First-principles data

an isolated pair of neutral Rh atoms, lowest electronic state found, head-on collision, by centre-of-mass energy / scalar-relativistic r²SCAN (remark: not checked against measurements) / distance of closest approach at 1 eV: 1.766 Å / distance of closest approach at 3 eV: 1.694 Å / distance of closest approach at 10 eV: 1.552 Å / distance of closest approach at 30 eV: 1.369 Å / distance of closest approach at 100 eV: 1.131 Å / distance of closest approach at 300 eV: 0.913 Å
β-Si3N4(0001) functionalized with NH2 at 6.0/nm² and NH at 6.0/nm², band of the Si-N stretch of NH2 bonded to Si (mixed with the motion of the slab's own bonds; 3 modes per cell) at the reacting site before the step N-H* + Hf(NMe2)4 → N-Hf(NMe2)3* + HNMe2, 1.5 nm² cell / PBEsol (remark: such values missed their lab check in r2SCAN+rVV10) / harmonic band position averaged over modes with intensities as weights: 823 cm⁻¹
HfO2 (Pca21), F on O's site next to Ti on Hf's site, in its lowest form at each charge / HSE06 (remark: the supercell may bias an open shell's anisotropy; not checked against measurements) / lowest principal elastic dipole moment at charge 0 (positive sign: defect expands the lattice): -3.7 eV / middle principal value of the elastic dipole tensor Pij at q = 0 (positive = expands the crystal): -1.2 eV / highest principal component of the elastic dipole tensor, P_max (charge state 0, positive for expansion of the host): 0.6 eV
amorphous Al2O3 on amorphous InGa3Zn2O8, O atom (bonded to 1 H at 0.96 Å, 1 Ga at 1.95 Å and 1 Zn at 2.06 Å; bonded to the added H; 1.6 Å into the amorphous InGa3Zn2O8 from the interface) at an O vacancy with added 2 H (charge +2; 0.9 Å into the amorphous InGa3Zn2O8 from the interface) in a stack / r²SCAN ΔSCF on HSE06 geometries (remark: atoms' shifts narrowly missed their lab check; one small model of the interface; includes a wider rearrangement of the stack) / oxygen 1s binding energy minus its average over the interior of the amorphous InGa3Zn2O8 lacking the defect: 1.57 eV
a-In-Ga-O (cation ratio In:Ga = 1:5), In atom (neighbours O at 2.08, 2.08, 2.17, 2.22 and 2.29 Å; H at 2.38 Å; nearest metal Ga at 3.06 Å; 2.38 Å from the defect) at an O vacancy holding two H (charge +1; as H2; the missing O was bonded to 1 In and 2 Ga; nearest metals Ga at 1.9 Å, Ga at 2.2 Å, In at 2.4 Å, Ga at 3.3 Å and Ga at 3.6 Å) / r2SCAN (remark: not checked against measurements; a learned potential made the glass; this method's Ga and In couplings were 30 to 70% too small in two measured radicals; the isotropic part lacks core polarization; this form is never the stable one in HSE06) / isotropic hyperfine parameter a for In-115: 226 MHz / weakest principal hyperfine coupling to the indium-115 nucleus: 212 MHz / middle eigenvalue of the In-115 hyperfine matrix (ordered by magnitude): 214 MHz / principal value of A(¹¹⁵In) with the largest magnitude: 253 MHz
Σ17(223)[1-10] STGB in fcc Ir / PBEsol (remark: the same calculation in r2SCAN missed its lab check) / grain boundary energy per unit area: 1.504 J/m^2
COOH adsorbed on Si-terminated MnP-type RhSi(011) (axes b < a < c) / rev-vdW-DF2 / d_min(O–Si), adsorbate O to surface Si: 1.82 Å / d_min(C–Rh), adsorbate C to surface Rh: 1.99 Å / d_min(C–Si), adsorbate C to surface Si: 2.38 Å / longest oxygen-carbon bond length in the adsorbate: 1.32 Å / length of the O–H bond in the adsorbed state: 0.98 Å
atomic Si adsorbed on Si-terminated tetragonal WSi2(112) / r²SCAN+rVV10//rev-vdW-DF2 (remark: the same calculation in rev-vdW-DF2 missed its lab check) / ΔE_form (ref. SiH4(g) and H2(g)): -0.06 eV
amorphous InGaZnO4 generated with a cooling rate of 270 K/ps, O atom (bonded to 1 Ga and 3 Zn; 3.89 Å from the defect) at an O vacancy holding two H (charge +2; as one H on metal and a hydroxyl; the missing O was bonded to 2 In and 2 Ga; nearest metals Ga at 1.8 Å, In at 2.0 Å, Ga at 2.4 Å, In at 2.6 Å and In at 3.7 Å) / r2SCAN (remark: such values missed their lab check; a learned potential made the glass) / ¹⁷O C_Q: 2.63 MHz / quadrupolar asymmetry parameter ηQ: 0.75
orthorhombic PdSi (palladium monosilicide) (Pnma), 0.2 at.% excess Si / PBEsol + transition-state theory with r²SCAN vibrations (remark: the same calculation in r2SCAN missed its lab check on diffusion in compounds; a lower path may exist) / diffusion activation energy Q of Pd along [100] for net transport, not tracer diffusion, at 300 °C: 2.22 eV / log₁₀(Da / cm² s⁻¹) for net Pd transport at 100 °C (non-tracer): -33.9 / log₁₀(Da / cm² s⁻¹) for net Pd transport at 300 °C (non-tracer): -23.6 / log₁₀(Da / cm² s⁻¹) for net Pd transport at 400 °C (non-tracer): -20.6
aluminum adatom on the mixed aluminum–copper-terminated (100) face of CuAl in the C2/m structure, ideal cut, lowest-energy termination, cell with β = 125° / RPBE + transition-state theory with r²SCAN vibrations (remark: the same calculation in r2SCAN missed its lab check on pure metals' adatoms; a lower path may exist; this ideal face wouldn't be stable in equilibrium) / decimal logarithm of the defect diffusivity in cm²/s for surface migration across [0-10] at 300 °C: -9.0 / log10 [δ_sD_s (cm³/s)] across [0-10], 100 °C, stoichiometric compound: -25.8 / log10 [δ_sD_s (cm³/s)] across [0-10], 300 °C, stoichiometric compound: -19.8 / log10 [δ_sD_s (cm³/s)] across [0-10], 400 °C, stoichiometric compound: -18.2
amorphous Ta2O5 with 4.7 OH per nm², carrying the product of O-H* + Ru(dmbd)(CO)3 → O-Ru(CO)3(dmbd·H)*, reaction Ru(CO)3(dmbd·H)* + H2 → RuH(CO)3(dmbd·H)* + H* (with that H on an atom that held the fragment), 1.27 nm² cell, gas at 10 Pa / transition-state theory on rev-vdW-DF2//r²SCAN+rVV10 (remark: not checked against measurements; one patch of a glass that a learned potential made; the precursor's own reaction is doubtful; the saddle may be that of another motion; the slab has a lower form; with estimated vibrations) / log k (base 10, k in s⁻¹) for the surface reaction from the adsorbed state at 250 °C: -0.6
the gas-phase dissociation SiClI3 → SiClI2 + I / B2GP-PLYP-D3(BJ)//ωB97X-D3(BJ) (remark: not checked against measurements) / BDE(0 K): 2.88 eV
Gd-doped wurtzite AlN with Gd on 8.33% of cation sites, (0001) film at -3% biaxial strain, one quasi-random Al44Gd4N48 cell, single domain / r²SCAN+rVV10 (remark: this method missed its lab check) / d33,f (clamped film, out-of-plane): 2.58 pm/V
amorphous WO3 with 4.1 OH per nm² (a model of tungsten's native oxide), reaction [C4H9S]* + MoCl5 → Cl* + [C4H9S]MoCl4 at a full inhibitor layer of butanethiol (bound by BuSH + OH* → C4H9S* + H2O; 4.1 per nm²), 1.46 nm² cell / r²SCAN+rVV10 (remark: not checked against measurements; a structure isn't fully relaxed; one patch of a glass that a learned potential made; other bonds change too) / adsorbed-product state energy with respect to the isolated reactants: -0.18 eV
zinc-blende GaAs (F-43m), Er on Ga's site, neutral, 1e20 defects/cm³, 300 K, relaxation-time approximation / HSE06 (partly with r²SCAN force constants) + T-matrix and Boltzmann transport (remark: the same calculation in r2SCAN missed its lab check; from a small supercell, whose images affect the defect strongly) / vibrational frequency below which modes carry 50% of the phonon heat flux: 2.2 THz / mean free path below which phonons carry 50% of the heat: 89 nm